At the HSE06+D3(BJ) level, AsPTe₃ in P2/m, No. 10 (remark: doubtful: the cell and its end members may not have kept one structure) shows an energy of mixing ΔE_mix (reference states: As₂Te₃ and P₂Te₃, both in space group R-3m) of 7.300 meV/atom.